{"formula": "NaPbLaBr6", "sg": "P3", "xc": "B3LYP", "computed direct gap Eg,dir [eV]": 4.965}
{"formula": "Li₄Nb₄SO₇", "sg": "No. 8", "case": "+2.25% equibiaxial strain in (001), other strain components zero", "xc": "HSE", "computed direct gap Eg,dir [eV]": 2.166}
{"formula": "LiNbRuGe", "sg": "No. 216", "case": "fixed LiNbRuSi cell", "xc": "r2SCANh", "computed direct gap Eg,dir [eV]": 2.042}
{"formula": "double perovskite Ca₂LaNbO₆", "case": "-0.5% uniaxial strain parallel to [001]", "xc": "HSE", "computed direct gap Eg,dir [eV]": 5.056}